Computed values

Compound & Symmetry & System & experimental value & Theory & Remark & low-frequency dielectric constant \\
\hline
K2AuCuSe2 & C2/m & - & - & r2SCAN+D3(BJ)-ATM & - & 7.8 \\
scheelite-type scandium orthovanadate & - & -1% biaxial strain in the (110) plane & - & PBEsol & - & 23.5 \\
BeCdSeTe & Cc & - & - & PBEsol & - & 10.6 \\
CdZn3Mg2Se2Te4 & C2, monoclinic & - & - & PBEsol & doubtful & 10.3 \\
CdHOBr & P63mc & +1.5% biaxial strain in the (0001) plane & - & r²SCAN & - & 9.1 \\
MgZnGe2P4 & I-4 & on the lattice of MgCdGe2P4 & - & r²SCAN & - & 12.3 \\
BiCaO3 & R3, rhombohedral & - & - & r2SCAN+D3(BJ)-ATM & - & 17.8 \\
lutetium vanadate & P2/c, monoclinic & - & - & PBEsol & - & 19.8 \\
gallium sesquiselenide & I4_1md, tetragonal & +2.4% biaxial strain in the (001) plane, other dimensions held & - & PBEsol & - & 8.8 \\
AlAuS2 & C2/c, monoclinic & +1.5% biaxial strain in the (001) plane, other dimensions held & - & PBEsol & doubtful & 13.5 \\
RhZrP & F-43m, cubic & - & - & PBEsol & - & 21.8 \\
V2LuLaO8 & I-4m2, tetragonal & - & - & PBEsol & - & 12.8 \\
β-YPS & - & +1.5% biaxial strain in the (100) plane & - & PBEsol & - & 9.3 \\
ZrBi2CaO6 & R3, rhombohedral & at 3 GPa & - & PBEsol & - & 35.3 \\
Cd2Zn3S3Se2 & Imm2 & +3% biaxial strain in the (010) plane & - & r²SCAN & - & 10.0 \\
HgLiKS2 & I-4m2, tetragonal & - & - & PBEsol & doubtful & 16.2 \\
barium orthothiosilicate & P2_1/m, monoclinic & - & - & PBEsol & - & 12.8 \\
ZnNa2SiS2Se2 & Fmm2, orthorhombic & +2.4% biaxial strain in the (010) plane, other dimensions held & - & PBEsol & - & 8.3 \\
PbZr3Ba4O12 & Im-3m, cubic & - & - & PBEsol & - & 61.5 \\
ordered Cd0.5Zn0.5Se & P-4m2, tetragonal & - & - & PBEsol & doubtful & 11.8 \\
wurtzite carborundum & - & - & SiC (4H, P63mc): static permittivity = 10 (300 K) & r²SCAN & - & 10.0 \\
BiMgO3 & R3, rhombohedral & - & - & r²SCAN & - & 20.9 \\
Al5C3N & P6_3mc, hexagonal & -1% uniaxial strain along [11-20] & - & r²SCAN & - & 13.8 \\
LiZnPO4 & I-4 & -0.5% uniaxial strain along [100] & - & PBEsol & - & 5.8 \\
coesite (silicon(IV) oxide) & - & +1% biaxial strain in the (010) plane & unstrained SiO2 (phase not stated): static permittivity = 3.9 & r²SCAN & - & 5.0 \\
YK2O6I & Fm-3m, cubic & - & - & r2SCAN+D3(BJ)-ATM & - & 12.1 \\
GeSi6C7 & R3m, rhombohedral & - & - & PBEsol & - & 10.7 \\
ordered Mg0.5Zn0.5S & I-42d, tetragonal & at 1 GPa & - & PBEsol & - & 7.7 \\
KSbSe2 & R-3m & - & - & PBEsol & doubtful & 44.1 \\
Zn3MgCd2S2Se4 & P1, triclinic & - & - & PBEsol & doubtful & 9.7 \\
vacancy-ordered double perovskite Cs2ZrBr6 & Fm-3m & on the lattice of Rb2ZrBr6 & - & PBEsol & - & 7.3 \\
PbZnF6 & R-3, rhombohedral & - & - & r²SCAN & - & 7.3 \\